Simulation summary

CsTiF₄ [No. 129]; r2SCAN+U; largest atomic moment: 0.69 μB; magnetisation: 0.00 T; lead of parallel spins over the best other order: -17 meV per magnetic atom
CrMnAs [No. 129]; DFT-r2SCAN; largest atomic moment: 3.67 μB; magnetisation: 0.00 T; size of the spin polarisation at Fermi level: 0.0 %; lead of parallel spins over the best other order: -206.7 meV per magnetic atom; vs experiment: ordered moment 3.14 μB (Cu2Sb type, for Mn, M(II) site, mainly Mn)
Mn₄B₃ [No. 15]; DFT-PBE; largest atomic moment: 1.20 μB; magnetisation: 0.13 T; size of the spin polarisation at Fermi level: 20 %
CdNi₃Mn₆F₂₀ [No. 3]; r2SCAN+U (remark: the magnetic order is undecided); largest atomic moment: 4.27 μB; magnetisation: 0.75 T; lead of parallel spins over the best other order: -22.3 meV per magnetic atom
Cu₃Co₃O₈ [No. 25]; DFT-r2SCAN; largest atomic moment: 2.45 μB; magnetisation: 0.09 T; size of the spin polarisation at Fermi level: 17 %; lead of parallel spins over the best other order: -41 meV per magnetic atom
Ba₃Fe₂O₇ [No. 68]; r2SCAN+U; largest atomic moment: 3.36 μB; magnetisation: 0.55 T; lead of parallel spins over the best other order: 1 meV per magnetic atom
orthoferrite SmFeO₃; DFT-r2SCAN (remark: 4f moments left out); largest atomic moment: 3.80 μB; magnetisation: 0.00 T; lead of parallel spins over the best other order: -291 meV per magnetic atom; vs experiment: saturation magnetisation 0.008394 T (weak ferromagnetism of canted antiferromagnet)
Rb2HgNiF6 [P4/mmm]; r2SCAN+U; largest atomic moment: 1.72 μB; magnetisation: 0.00 T; lead of parallel spins over the best other order: -33 meV per magnetic atom